Crystal & System & Theory & Remark & Initial-state chemical shift of the Ga 1s binding energy from its mean in the defect-free film [eV] & Initial-state contribution to the Ga 1s binding energy shift, referenced to the same atom with no defect present [eV] \\
\hline
amorphous InGaZnO$_{4}$ cooled from the melt at 3 K/ps & Ga atom (bonded to 4 O; 2.49 Å from the defect) at interstitial H (charge -1; as H on metal; nearest metals Ga at 1.7 Å, Zn at 1.8 Å, Ga at 2.5 Å, In at 2.9 Å and In at 3.2 Å) & DFT (r2SCAN) & not checked against measurements; a learned potential made the glass; usually not the lowest form at this charge; without the cell's charged background, about 0.2 eV higher per unit of positive charge; with the core hole its sign may differ & 0.22 & 0.28 \\